Relaxed structures from a DFT study of an As vacancy near the interface of pseudomorphic Al0.25Ga0.75As on GaAs(001)

They can include metastable forms and reference structures, such as a clean host or a free molecule. Learned potentials proposed many of the starting structures, and made any amorphous part.

A periodic cell (Al24As191Ga168, charge -1), relaxed in HSE06:
383
Lattice="11.3359 11.3359 0 -11.3359 11.3359 0 0 0 34.0223" pbc="T T T"
As -1.413 4.258 0.671
As 4.249 4.253 0.671
As -4.242 7.092 0.671
As 1.414 7.085 0.674
As 7.07 7.08 0.672
As -7.054 9.931 0.661
As -1.408 9.922 0.671
As 4.243 9.917 0.67
As 9.887 9.907 0.66
As -9.923 12.745 0.677
As 1.416 12.749 0.674
As 7.071 12.742 0.67
As -4.241 12.752 0.671
As -1.413 15.585 0.671
As 4.247 15.581 0.67
As 1.416 18.422 0.674
Ga 0.001 2.837 2.093
Ga -2.831 5.671 2.094
Ga 2.832 5.669 2.094
Ga -5.661 8.504 2.093
Ga 0.001 8.503 2.095
Ga 5.659 8.503 2.093
Ga -8.488 11.336 2.086
Ga -2.826 11.335 2.094
Ga 2.833 11.334 2.095
Ga 8.493 11.333 2.092
Ga -5.665 14.17 2.088
Ga 0.001 14.168 2.094
Ga 5.663 14.166 2.093
Ga -2.837 17.002 2.087
Ga 2.832 17 2.092
Ga -0.016 19.835 2.083
As -4.252 4.251 3.512
As 1.416 4.252 3.518
As -7.083 7.084 3.511
As -1.415 7.085 3.52
As 4.248 7.084 3.519
As -4.247 9.921 3.518
As 1.416 9.919 3.521
As 7.079 9.917 3.518
As -7.081 12.755 3.515
As -1.415 12.753 3.52
As 4.249 12.75 3.52
As 9.916 12.751 3.511
As -4.252 15.587 3.515
As 1.415 15.587 3.518
As -1.421 18.417 3.515
As 1.415 21.254 3.5
Ga -2.835 2.834 4.932
Ga 2.835 2.834 4.935
Ga -5.668 5.668 4.933
Ga 0 5.668 4.938
Ga 5.668 5.667 4.936
Ga -2.833 8.503 4.938
Ga 2.833 8.502 4.939
Ga 8.5 8.501 4.934
Ga -11.333 11.336 4.927
Ga -5.667 11.337 4.936
Ga 0 11.336 4.94
Ga 5.666 11.335 4.939
Ga -2.835 14.17 4.936
Ga 2.833 14.17 4.938
Ga -0.002 17.003 4.936
Ga 2.83 19.837 4.926
As 1.417 1.416 6.355
As -1.418 4.249 6.357
As 4.251 4.25 6.359
As -4.252 7.085 6.357
As 1.417 7.084 6.361
As 7.085 7.084 6.359
As -7.088 9.918 6.353
As -1.418 9.919 6.362
As 4.251 9.918 6.362
As 9.921 9.919 6.353
As -4.251 12.754 6.359
As 1.417 12.754 6.362
As 7.085 12.753 6.358
As -1.418 15.587 6.359
As 4.251 15.588 6.358
As 1.416 18.422 6.355
Ga 0 2.832 7.777
Ga -2.835 5.667 7.778
Ga 2.834 5.667 7.78
Ga -5.671 8.503 7.777
Ga 0 8.502 7.781
Ga 5.669 8.502 7.781
Ga -8.503 11.335 7.777
Ga -2.836 11.337 7.781
Ga 2.834 11.336 7.781
Ga 8.504 11.336 7.777
Ga -5.668 14.17 7.781
Ga -0.001 14.171 7.781
Ga 5.668 14.171 7.778
Ga -2.834 17.004 7.781
Ga 2.833 17.006 7.778
Ga 0 19.839 7.777
As -1.416 1.416 9.201
As 1.417 4.249 9.2
As -4.251 4.251 9.2
As -7.086 7.087 9.201
As -1.418 7.084 9.2
As 4.252 7.084 9.201
As -9.919 9.919 9.201
As -4.255 9.919 9.201
As 1.417 9.919 9.201
As 7.088 9.919 9.201
As -7.087 12.752 9.2
As -1.418 12.754 9.202
As 4.252 12.754 9.2
As -4.251 15.587 9.202
As 1.417 15.589 9.201
As -1.416 18.423 9.201
Ga 0 0 10.625
Ga -2.834 2.834 10.621
Ga 2.833 2.833 10.624
Ga -5.668 5.669 10.621
Ga -0.001 5.667 10.621
Ga 5.668 5.668 10.624
Ga -8.503 8.504 10.625
Ga -2.835 8.502 10.621
Ga 2.834 8.502 10.621
Ga 8.505 8.503 10.625
Ga -5.671 11.336 10.625
Ga 0 11.337 10.621
Ga 5.669 11.337 10.621
Ga -2.835 14.171 10.624
Ga 2.835 14.171 10.622
Ga 0 17.006 10.625
As 1.417 1.417 12.046
As -1.418 4.251 12.042
As 4.251 4.25 12.044
As -4.251 7.085 12.043
As 1.417 7.085 12.04
As 7.085 7.085 12.044
As -7.088 9.92 12.049
As -1.417 9.919 12.04
As 4.251 9.92 12.04
As 9.921 9.919 12.049
As -4.252 12.754 12.044
As 1.417 12.754 12.04
As 7.085 12.754 12.043
As -1.418 15.589 12.044
As 4.252 15.588 12.043
As 1.417 18.423 12.047
Ga -0.002 2.835 13.467
Ga -2.834 5.668 13.466
Ga 2.834 5.669 13.464
Ga -5.666 8.502 13.467
Ga 0.001 8.503 13.463
Ga 5.667 8.504 13.464
Ga -8.505 11.338 13.475
Ga -2.833 11.336 13.464
Ga 2.833 11.337 13.463
Ga 8.5 11.338 13.467
Ga -5.668 14.171 13.469
Ga 0 14.171 13.464
Ga 5.668 14.171 13.466
Ga -2.835 17.005 13.469
Ga 2.836 17.005 13.467
Ga 0.003 19.839 13.475
As -1.421 1.421 14.887
As -4.251 4.252 14.888
As 1.417 4.253 14.884
As -7.081 7.084 14.887
As -1.415 7.086 14.883
As 4.249 7.088 14.882
As -9.919 9.921 14.902
As -4.246 9.918 14.884
As 1.417 9.92 14.882
As 7.08 9.922 14.884
As -7.083 12.754 14.891
As -1.416 12.753 14.882
As 4.248 12.755 14.883
As -4.252 15.588 14.89
As 1.417 15.587 14.883
As -1.42 18.422 14.891
Ga -2.836 2.836 16.315
Ga 2.833 2.839 16.31
Ga -5.665 5.668 16.314
Ga 0.002 5.671 16.308
Ga 5.664 5.673 16.309
Ga -8.487 8.503 16.317
Ga -2.825 8.505 16.309
Ga 2.834 8.505 16.308
Ga 8.493 8.505 16.311
Ga -5.66 11.336 16.309
Ga 0.001 11.336 16.307
Ga 5.659 11.335 16.309
Ga 11.321 11.339 16.318
Ga -2.83 14.168 16.309
Ga 2.832 14.17 16.309
Ga 0.001 17.002 16.308
As -1.413 4.255 17.728
As 4.246 4.261 17.73
As -4.238 7.084 17.728
As 1.418 7.088 17.726
As 7.072 7.094 17.73
As -7.053 9.91 17.739
As -1.408 9.919 17.729
As 4.243 9.924 17.73
As 9.888 9.932 17.74
As -4.241 12.746 17.729
As -9.918 12.75 17.725
As 1.416 12.752 17.726
As 7.072 12.755 17.727
As -1.412 15.582 17.728
As 4.249 15.587 17.728
As 1.414 18.428 17.722
Ga -0.001 2.831 19.147
Ga -8.492 11.327 19.134
Ga -5.666 14.17 19.134
Ga -2.837 17.007 19.134
Ga 2.835 17.013 19.142
Ga -0.011 19.849 19.135
Ga -2.823 5.675 19.159
Ga 2.831 5.681 19.162
Ga -5.615 8.508 19.18
Ga 0.016 8.51 19.16
Ga 5.652 8.507 19.163
Ga -2.818 11.335 19.161
Ga 2.82 11.334 19.161
Ga 8.449 11.333 19.18
Ga 0.004 14.163 19.159
Ga 5.658 14.165 19.157
As -7.061 12.727 20.547
As -4.253 15.59 20.549
As -1.44 18.446 20.549
As 1.422 4.242 20.568
As -4.252 4.253 20.56
As -7.071 7.092 20.557
As -1.388 7.081 20.58
As 4.232 7.108 20.592
As -9.92 9.921 20.552
As -4.163 9.896 20.625
As 1.415 9.923 20.592
As 6.996 9.95 20.625
As -1.397 12.733 20.589
As 9.908 12.746 20.558
As 4.233 12.755 20.58
As 1.411 15.606 20.561
Al -5.646 5.69 21.976
Al 0.007 5.654 21.999
Al 5.663 5.668 21.965
Ga -8.493 8.511 21.971
Ga 8.461 8.515 21.974
Al -5.63 11.325 21.972
Al 11.325 11.328 21.969
Ga -8.491 14.135 21.958
Ga -2.829 14.174 21.967
Ga 2.832 14.193 21.99
Ga 8.481 14.15 21.979
Al -0.011 17.039 21.955
Ga -2.683 8.518 22.103
Ga 2.835 8.534 22.059
Al 0.015 11.327 22.051
Al 5.518 11.316 22.105
As -1.42 4.224 23.384
As 1.441 7.041 23.416
As -4.214 7.091 23.395
As 7.021 7.125 23.389
As -7.061 9.919 23.381
As 9.897 9.925 23.381
As -9.921 12.733 23.378
As -4.196 12.714 23.387
As 7.045 12.745 23.393
As 1.401 12.808 23.405
As -7.042 15.521 23.355
As 4.261 15.623 23.381
As -1.457 15.659 23.358
As 1.413 18.437 23.378
As -1.166 9.833 23.609
As 3.996 10.037 23.62
Ga -0.002 2.81 24.806
Ga 2.879 5.591 24.757
Ga -2.814 5.654 24.805
Ga -5.633 8.513 24.808
Ga 5.558 8.543 24.79
Ga -8.492 11.325 24.794
Ga -2.733 11.308 24.796
Ga 8.464 11.326 24.808
Ga -5.628 14.128 24.794
Ga -0.035 14.248 24.752
Ga 5.646 14.184 24.804
Ga -2.879 17.048 24.793
Ga 2.835 17.027 24.804
Ga -0.013 19.848 24.793
Ga 0.425 8.399 25.234
Ga 2.345 11.448 25.274
As 1.417 4.227 26.211
As -4.254 4.253 26.22
As -1.385 7.029 26.24
As 4.211 7.048 26.192
As -7.067 7.101 26.214
As -9.922 9.921 26.213
As -4.2 9.923 26.212
As 7.027 9.922 26.213
As -7.068 12.732 26.212
As 9.902 12.732 26.215
As -1.373 12.791 26.193
As 4.219 12.797 26.222
As -4.255 15.589 26.206
As 1.415 15.616 26.212
As -1.434 18.437 26.211
Ga 2.388 8.397 27.21
Al 0.382 11.417 27.249
Al -5.63 5.707 27.629
Al 5.639 5.658 27.613
Ga -8.492 8.511 27.627
Ga -2.741 8.524 27.619
Ga 8.466 8.515 27.611
Al -5.636 11.324 27.614
Al 5.564 11.315 27.617
Al 11.324 11.325 27.628
Ga -8.504 14.145 27.618
Ga 8.457 14.126 27.628
Ga -2.81 14.181 27.614
Al 0 17.028 27.616
Al -0.044 5.579 27.666
Ga 2.882 14.245 27.654
As 4.007 9.831 28.808
As -1.181 10.001 28.82
As 1.385 7.019 29.017
As -4.199 7.12 29.032
As 7.046 7.087 29.017
As -7.062 9.923 29.038
As 9.897 9.918 29.038
As -9.923 12.732 29.041
As -4.217 12.746 29.018
As 7.023 12.711 29.031
As 1.439 12.797 29.001
As -7.079 15.558 29.034
As -1.42 15.618 29.032
As 1.416 18.436 29.041
As -1.458 4.178 29.065
As 4.289 15.656 29.064
Ga 5.522 8.515 30.316
Ga -2.693 11.328 30.325
Ga 2.831 5.644 30.434
Ga 0.012 8.514 30.379
Ga 2.828 11.316 30.372
Ga 8.462 11.324 30.45
Ga -5.648 14.15 30.445
Ga 0.005 14.186 30.425
Ga -2.856 17.022 30.442
Ga -0.013 2.795 30.469
Ga -2.83 5.664 30.456
Ga -5.632 8.513 30.451
Ga -8.493 11.327 30.453
Ga 5.663 14.172 30.455
Ga 2.844 17.039 30.467
Ga -0.011 19.846 30.452
As -1.398 7.102 31.84
As 4.231 7.08 31.846
As -4.167 9.948 31.802
As 1.415 9.922 31.837
As 6.994 9.895 31.801
As 4.235 12.731 31.837
As -1.389 12.754 31.847
As 1.407 4.236 31.866
As -4.255 4.253 31.878
As -7.062 7.108 31.881
As -9.922 9.921 31.875
As -7.071 12.743 31.87
As 9.897 12.722 31.882
As -4.254 15.589 31.866
As 1.42 15.601 31.861
As -1.429 18.424 31.868
Ga 8.448 8.505 33.242
Al -5.618 11.33 33.245
Al -5.666 5.669 33.291
Al 0.002 5.676 33.267
Al 5.657 5.673 33.266
Ga -8.493 8.512 33.288
Ga -2.819 8.505 33.262
Ga 2.82 8.505 33.262
Al 0.013 11.331 33.267
Al 5.651 11.331 33.262
Al 11.325 11.324 33.291
Ga -8.501 14.162 33.279
Ga -2.825 14.164 33.264
Ga 2.83 14.159 33.262
Ga 8.498 14.167 33.288
Al -0.003 17.008 33.277

A periodic cell (Al24As191Ga168, charge -2, net moment 1 μB), relaxed in HSE06:
383
Lattice="11.3359 11.3359 0 -11.3359 11.3359 0 0 0 34.0223" pbc="T T T"
As -1.403 4.248 0.682
As -4.241 7.082 0.681
As 1.429 7.077 0.676
As -7.054 9.917 0.663
As -1.401 9.911 0.674
As 4.259 9.907 0.677
As -9.902 12.742 0.681
As -4.227 12.738 0.664
As 1.425 12.737 0.674
As 7.088 12.739 0.682
As -7.067 15.577 0.677
As -1.402 15.563 0.664
As 4.254 15.577 0.681
As -4.241 18.403 0.677
As 1.419 18.39 0.663
As -1.406 21.238 0.681
Ga 0.013 2.826 2.095
Ga -2.824 5.664 2.097
Ga 2.845 5.66 2.091
Ga -5.658 8.496 2.097
Ga 0.01 8.494 2.093
Ga 5.676 8.491 2.091
Ga -8.478 11.325 2.089
Ga -2.818 11.324 2.091
Ga 2.842 11.326 2.093
Ga 8.51 11.323 2.095
Ga -5.648 14.155 2.085
Ga 0.012 14.154 2.091
Ga 5.672 14.161 2.097
Ga -2.819 16.984 2.085
Ga 2.84 16.994 2.097
Ga 0.011 19.814 2.089
As -1.408 1.408 3.516
As -4.246 4.246 3.519
As 1.427 4.246 3.519
As -7.079 7.079 3.518
As -1.408 7.08 3.522
As 4.26 7.076 3.519
As -9.906 9.906 3.508
As -4.242 9.915 3.52
As 1.423 9.913 3.521
As 7.09 9.909 3.519
As -7.07 12.746 3.517
As -1.409 12.745 3.521
As 4.256 12.744 3.522
As -4.24 15.576 3.516
As 1.421 15.578 3.52
As -1.41 18.406 3.517
Ga -2.828 2.828 4.933
Ga -5.663 5.663 4.936
Ga 0.007 5.663 4.937
Ga -8.496 8.496 4.936
Ga -2.828 8.498 4.938
Ga 2.84 8.496 4.935
Ga -11.325 11.325 4.928
Ga -5.659 11.33 4.938
Ga 0.006 11.33 4.939
Ga 5.673 11.329 4.936
Ga -8.492 14.163 4.933
Ga -2.826 14.162 4.937
Ga 2.838 14.164 4.938
Ga -5.659 16.995 4.934
Ga 0.006 16.995 4.938
Ga -2.827 19.828 4.933
As -1.414 4.247 6.358
As -4.249 7.083 6.36
As 1.421 7.082 6.36
As -7.081 9.916 6.36
As -1.414 9.917 6.362
As 4.254 9.915 6.36
As -9.914 12.747 6.354
As 7.089 12.75 6.358
As -4.247 12.75 6.362
As 1.419 12.75 6.362
As -7.08 15.583 6.359
As -1.414 15.583 6.362
As 4.253 15.585 6.36
As -4.247 18.416 6.359
As 1.42 18.417 6.36
As -1.411 21.25 6.354
Ga 0.004 2.83 7.775
Ga -2.832 5.666 7.778
Ga 2.837 5.665 7.777
Ga -5.667 8.5 7.781
Ga 0.002 8.5 7.78
Ga 5.671 8.499 7.777
Ga -8.499 11.334 7.779
Ga -2.832 11.334 7.783
Ga 2.836 11.334 7.78
Ga 8.506 11.333 7.775
Ga -5.665 14.168 7.78
Ga 0.002 14.168 7.783
Ga 5.67 14.168 7.778
Ga -2.832 17.001 7.78
Ga 2.836 17.003 7.781
Ga 0.002 19.835 7.779
As -1.417 1.417 9.197
As -4.252 4.252 9.2
As 1.416 4.251 9.197
As -7.087 7.087 9.204
As -1.418 7.085 9.2
As 4.25 7.086 9.199
As -9.92 9.92 9.2
As -4.253 9.92 9.204
As 1.416 9.92 9.201
As 7.085 9.92 9.197
As -7.086 12.754 9.201
As -1.418 12.754 9.204
As 4.251 12.754 9.2
As -4.252 15.588 9.202
As 1.416 15.589 9.204
As -1.418 18.422 9.201
Ga -0.002 0.002 10.621
Ga -2.835 2.835 10.62
Ga 2.832 2.836 10.621
Ga -5.67 5.67 10.623
Ga -0.001 5.669 10.62
Ga 5.666 5.67 10.621
Ga -8.505 8.505 10.626
Ga -2.836 8.503 10.623
Ga 2.833 8.503 10.621
Ga 8.5 8.504 10.621
Ga -5.672 11.338 10.626
Ga -0.002 11.338 10.623
Ga 5.667 11.337 10.62
Ga -2.837 14.173 10.625
Ga 2.833 14.172 10.623
Ga -0.003 17.008 10.626
As 1.411 1.423 12.041
As -1.422 4.255 12.04
As 4.245 4.257 12.04
As -4.256 7.089 12.043
As 1.412 7.09 12.039
As 7.079 7.091 12.04
As -7.093 9.926 12.047
As -1.422 9.924 12.042
As 4.247 9.924 12.039
As 9.913 9.925 12.04
As -4.258 12.759 12.045
As 1.412 12.758 12.042
As 7.081 12.758 12.04
As -1.424 15.593 12.044
As 4.247 15.592 12.043
As 1.41 18.429 12.047
Ga -0.005 2.841 13.465
Ga -2.838 5.673 13.466
Ga 2.828 5.675 13.464
Ga -5.674 8.507 13.467
Ga -0.004 8.508 13.464
Ga 5.661 8.508 13.464
Ga -8.512 11.346 13.47
Ga -2.84 11.342 13.465
Ga 2.828 11.34 13.464
Ga 8.495 11.341 13.465
Ga -5.676 14.179 13.467
Ga -0.006 14.176 13.465
Ga 5.663 14.174 13.466
Ga -2.844 17.012 13.467
Ga 2.828 17.01 13.467
Ga -0.011 19.848 13.47
As -1.426 1.426 14.882
As -4.257 4.257 14.884
As 1.408 4.262 14.882
As -7.093 7.093 14.885
As -1.424 7.093 14.882
As 4.24 7.096 14.882
As -9.937 9.937 14.89
As -4.258 9.927 14.883
As 1.409 9.927 14.882
As 7.074 9.928 14.882
As -7.097 12.768 14.886
As -1.426 12.762 14.883
As 4.242 12.76 14.882
As -4.265 15.601 14.886
As 1.408 15.594 14.883
As -1.433 18.433 14.886
Ga -0.019 0.019 16.324
Ga -2.84 2.84 16.311
Ga 2.823 2.853 16.314
Ga -5.674 5.674 16.309
Ga -0.005 5.681 16.309
Ga 5.652 5.684 16.314
Ga -8.515 8.515 16.302
Ga -2.839 8.512 16.308
Ga 2.824 8.512 16.311
Ga 8.483 8.512 16.315
Ga -5.678 11.349 16.303
Ga -0.009 11.345 16.308
Ga 5.654 11.341 16.309
Ga -2.846 14.182 16.305
Ga 2.823 14.175 16.308
Ga -0.013 17.014 16.303
As 1.401 1.445 17.735
As -1.423 4.264 17.721
As 4.229 4.279 17.736
As -4.256 7.093 17.722
As 1.404 7.101 17.727
As 7.057 7.107 17.736
As -7.099 9.934 17.714
As -1.426 9.931 17.724
As 4.235 9.931 17.727
As 9.891 9.935 17.735
As -4.266 12.768 17.719
As 1.405 12.762 17.724
As 7.072 12.759 17.721
As -1.432 15.602 17.719
As 4.243 15.592 17.722
As 1.401 18.434 17.715
Ga -5.679 8.517 19.135
Ga -8.514 11.353 19.143
Ga -2.846 11.352 19.145
Ga -5.684 14.189 19.142
Ga -0.016 14.182 19.145
Ga -2.853 17.02 19.142
Ga 2.819 17.014 19.135
Ga -0.017 19.849 19.143
Ga -0.006 2.874 19.172
Ga -2.834 5.68 19.151
Ga 2.817 5.701 19.177
Ga -0.005 8.523 19.16
Ga 5.634 8.519 19.177
Ga 2.813 11.341 19.16
Ga 8.462 11.342 19.172
Ga 5.656 14.17 19.151
As -7.091 7.091 20.545
As -1.423 1.423 20.556
As -4.258 4.258 20.554
As 1.388 4.313 20.61
As -1.42 7.096 20.567
As 4.203 7.133 20.612
As -9.927 9.927 20.555
As -4.267 9.931 20.55
As 1.4 9.936 20.582
As 7.023 9.948 20.61
As -7.102 12.774 20.559
As -1.43 12.766 20.56
As 4.24 12.756 20.567
As -4.277 15.613 20.559
As 1.404 15.603 20.551
As -1.438 18.438 20.559
Al -0.007 0.007 21.974
Ga -2.838 2.838 21.976
Ga 2.822 2.867 21.987
Al -5.677 5.676 21.97
Al 5.641 5.695 21.982
Ga -8.506 8.505 21.974
Ga -2.834 8.524 21.98
Ga 8.469 8.514 21.987
Al -5.679 11.352 21.967
Al -0.02 11.355 22.006
Ga -2.853 14.189 21.971
Ga 2.811 14.169 21.981
Al -0.016 17.015 21.967
Al 0.006 5.769 22.073
Ga 2.787 8.549 22.092
Al 5.567 11.331 22.072
As 1.409 1.423 23.384
As -1.42 4.26 23.383
As 4.223 4.295 23.406
As -4.256 7.084 23.374
As 7.042 7.113 23.406
As -7.081 9.922 23.381
As -1.415 9.905 23.391
As 9.913 9.927 23.384
As 1.431 12.75 23.392
As -4.275 12.771 23.378
As 7.075 12.756 23.383
As -1.435 15.611 23.378
As 4.252 15.591 23.374
As 1.414 18.416 23.381
As 1.31 7.251 23.562
As 4.085 10.026 23.562
Ga -0.003 2.847 24.808
Ga -2.845 5.662 24.806
Ga 2.791 5.743 24.807
Ga -5.651 8.508 24.807
Ga 5.593 8.545 24.807
Ga -8.5 11.339 24.797
Ga 8.489 11.34 24.808
Ga -2.812 11.358 24.765
Ga -0.022 14.147 24.765
Ga -5.679 14.195 24.798
Ga 5.674 14.181 24.806
Ga -2.859 17.014 24.798
Ga 2.828 16.986 24.807
Ga -0.003 19.836 24.797
Ga -0.02 8.806 25.206
Ga 2.532 11.354 25.206
As -1.417 1.417 26.22
As -4.255 4.255 26.22
As 1.414 4.261 26.221
As -1.448 7.043 26.216
As -7.079 7.079 26.209
As -9.919 9.919 26.215
As -4.215 9.911 26.206
As 7.075 9.922 26.221
As -1.262 12.598 26.192
As -7.075 12.747 26.214
As 4.293 12.784 26.217
As -4.219 15.555 26.227
As 1.424 15.551 26.207
As -1.411 18.411 26.214
As 4.2 7.137 26.255
Al 0.532 10.802 26.902
Ga -2.837 2.837 27.635
Al -5.667 5.666 27.634
Al -0.021 5.668 27.631
Al 5.664 5.672 27.606
Ga -8.494 8.494 27.625
Ga 2.691 8.647 27.586
Al -11.335 11.335 27.627
Al -5.641 11.316 27.604
Al 5.669 11.357 27.631
Ga -2.728 14.064 27.569
Ga -8.5 14.169 27.617
Al 0.02 16.977 27.605
Ga -2.833 19.836 27.617
Ga -2.791 8.484 27.654
Ga 2.851 14.127 27.655
As -1.213 9.944 28.831
As 1.392 12.549 28.831
As -4.253 7.081 29.049
As 1.419 7.07 29.032
As -7.068 9.914 29.034
As 4.267 9.917 29.033
As -9.914 12.746 29.042
As -4.2 12.714 29.009
As -1.378 15.536 29.009
As -7.06 15.571 29.03
As 4.255 15.589 29.049
As -4.235 18.396 29.03
As 1.422 18.404 29.034
As -1.41 21.25 29.042
As -1.413 4.241 29.057
As 7.095 12.749 29.057
Ga -2.696 11.267 30.322
Ga 0.069 14.032 30.322
Ga 2.849 5.657 30.433
Ga -0.017 8.504 30.4
Ga 5.679 8.488 30.433
Ga -8.488 11.326 30.447
Ga 2.831 11.354 30.4
Ga -5.624 14.14 30.421
Ga -2.804 16.96 30.421
Ga 0.01 19.824 30.447
Ga 0.005 2.825 30.462
Ga -2.833 5.666 30.462
Ga -5.655 8.494 30.46
Ga 8.511 11.331 30.462
Ga 5.67 14.169 30.462
Ga 2.842 16.991 30.46
As -4.184 9.922 31.815
As 1.43 9.906 31.839
As -1.376 12.712 31.825
As 1.414 15.52 31.815
As -1.403 1.403 31.889
As -4.247 4.247 31.886
As 1.433 4.243 31.874
As -7.078 7.078 31.883
As -1.399 7.08 31.867
As 4.267 7.069 31.865
As -9.911 9.911 31.873
As 7.093 9.904 31.874
As -7.054 12.738 31.86
As 4.255 12.735 31.867
As -4.231 15.567 31.859
As -1.402 18.39 31.86
Al -5.618 11.316 33.247
Ga -2.798 14.134 33.242
Al 0.02 16.954 33.247
Ga -2.827 2.827 33.29
Al -5.662 5.662 33.294
Al 0.012 5.664 33.278
Ga -8.493 8.493 33.288
Ga -2.821 8.494 33.269
Ga 2.837 8.499 33.26
Al -11.322 11.322 33.292
Al 0.024 11.312 33.261
Al 5.672 11.324 33.278
Ga -8.48 14.156 33.273
Ga 2.842 14.157 33.269
Al -5.651 16.987 33.27
Ga -2.819 19.816 33.274
